Sc3Ag2RhGe3 (Amm2)
functional: r2SCAN
ρ: 6.985 g cm⁻³
nearest-neighbor distance averaged over all atoms: 2.632 Å
a-axis length: 3.962 Å
lattice parameter b: 12.01 Å
lattice constant c: 6.708 Å
mean nearest-neighbour (NN) distance of rhodium for a coordination number of 12: 2.882 Å

V2MoRu3 (P4/mmm)
functional: MACE-MPA-0 (machine-learned potential)
minimum optical phonon frequency ω_min at the Γ point (imaginary modes negative): 70.80 1/cm